Calculated properties

formula, symmetry, case, functional, remark, result
hexagonal CaH₂, -, unrelaxed symmetry: Cmcm, OFR2, -, median optical excitation energy 5.510 eV; energy per atom referenced to the P63/mmc structure 0.00 meV/atom
SnSe₃, P4/nmm, -, LDA+SOC, doubtful: it relaxed to a cell whose proportions differ from the given one's by over 8%, calculated bandgap energy 0.00 eV
TaW₃B₄, Amm2, under biaxial strain of +1% in the (100) plane, PET-MAD-S 1.6 (machine-learned potential), -, elastic strain energy 3.120 meV/atom; mean in-plane stress (negative in compression) 4.821 GPa
NaCdF3, R3c, -, vdW-DF3-opt2, -, formation energy from the elements -2.52 eV atom⁻¹
TiCo2Al5, I4/mmm, -, DFT (PBEsol), -, volume per atom 13.5 A^3/atom
LaPdAl5, P4/mmm, -, DFT (PBEsol), -, density of states within about 0.2 eV of the Fermi energy 0.410 states/eV per atom; G_Hill 56.54 GPa; isotropic Young's modulus in the Voigt–Reuss–Hill (VRH) scheme 139.1 GPa; second-order elastic constant C11 176.8 GPa; second-order elastic constant C12 32.08 GPa; second-order elastic constant C13 43.61 GPa
AlNiRu₂, Fm3̄m, "(001) in-plane biaxial strain of +1%, no out-of-plane cell relaxation", revTPSS, -, density of states within about 0.2 eV of the Fermi energy 1.157 states/eV per atom; Fermi-surface average of vF 2.667 10⁵ m/s
MoLi₃O₃Cl₃, R3, -, PET-OMAD-S (machine-learned potential), without LO-TO splitting, maximum zone-center phonon frequency (no LO-TO splitting) 844 cm^-1
Zr2Ti2Mo3N7, R3m, -, DFT (PBEsol), -, density of states within about 0.4 eV of the Fermi energy 0.507 states/eV per atom
ZrBiLaPbO₆, R3, -, r2SCAN meta-GGA, -, volume per atom 15.9 A^3/atom
TaRb₂SBr₅, I4mm, lattice parameters set to Cs₂TaSBr₅ values, HSE06 hybrid DFT, -, "average nearest-neighbor distance 2.786 Å; ⟨dNN⟩ (Rb site, 12-fold coordination) 3.889 Å"
Sn4GeTe5, I4/mmm, -, r2SCAN meta-GGA, -, volume per atom 31.3 A^3/atom
MnFeGe2, P4/mmm, on the lattice of MnFeSi2, PET-OMat-S (machine-learned potential), -, bulk elastic modulus 318 GPa
Ir₆TaHf₂Sc₃, Cmmm, -, HSE06 hybrid DFT, -, calculated bandgap energy 0.00 eV
Ru₈W, I4/mmm, -, MACE-MPA-0 (machine-learned potential), -, G_Hill 186.2 GPa; isotropic Young's modulus in the Voigt–Reuss–Hill (VRH) scheme 470.2 GPa; second-order elastic constant C11 603.7 GPa; second-order elastic constant C12 149.5 GPa; second-order elastic constant C13 238.9 GPa; second-order elastic constant C33 506.1 GPa
VTaNbN3, P3m1, at 6 GPa, r2SCAN meta-GGA, -, lattice parameter along the a axis 3.036 Å; lattice parameter c 7.441 Å; mass per unit volume 10.26 g/cm3; average nearest-neighbor distance 2.126 Å; shortest N–neighbor distance in the first coordination shell 2.083 Å; distance from nitrogen to the furthest atom in its first coordination sphere 2.213 Å
ordered ZnSe₀.₅S₀.₅, P4̄m2, -, Stillinger-Weber (force field), -, volume per atom 21.3 A^3/atom
Cu₄PbCaO₆, Pmm2, -, PET-OMat-S (machine-learned potential), -, volume per atom 13.7 A^3/atom
Ni₇V, P6̄m2, -, DFT (PBEsol), -, second-order elastic constant C33 426.0 GPa; second-order elastic constant C44 71.11 GPa; Voigt-Reuss-Hill Poisson ratio ν_VRH 0.329; vL (polycrystal) 6.303 km/s; transverse wave speed cT in a polycrystalline solid 3.183 km/s; Debye temperature from elastic constants 484.4 K
ZrBi₂SnO₆, R3, -, r2SCAN meta-GGA, -, volume per atom 15.2 A^3/atom
Hf3PtSe8, P-3m1, -1.5% biaxial strain in the (0001) plane, r2SCAN+D3(BJ), -, volume per atom 23.7 A^3/atom
Li3YAs2, P-3m1, -, SevenNet-l3i5 (machine-learned potential), -, bulk elastic modulus 56 GPa
Pb₂Ge₃Se₅, R3̄m, -, r2SCAN meta-GGA, doubtful: the gap is so narrow that the bands may be inverted, direction-averaged hole mass mh (harmonic mean) 0.070 mₑ
Ga₆MoNb, P4/mmm, -, HSE06 hybrid DFT, -, volume per atom 15.4 A^3/atom